[r²SCAN ΔSCF on r²SCAN+rVV10 geometries] Ir(111)-(2×2)-O (θ = 1/4, fcc sites), surface Ir atom (bonded to 9 Ir, and to Cl of the adsorbate; 1.2 Å below the adsorbate-free surface's top heavy atom; one of 2 alike) beside reacted NbCl5 (split into Cl4Nb (on Ir and O) and Cl (on Ir)), adsorbed at an areal density of 0.98/nm² (remark: its lab check passed, but had no case like this; other products may be lower): binding energy of the Ir 4f7/2 photoemission line (zero at the Fermi level, calibrated using one measured line) = 60.62 eV, Ir 4f7/2 BE shift from the substrate signal = -0.19 eV, Ir 4f7/2 initial-state shift vs. the substrate line = -0.22 eV, core-hole screening contribution to the Ir 4f7/2 BE shift relative to the substrate signal = 0.03 eV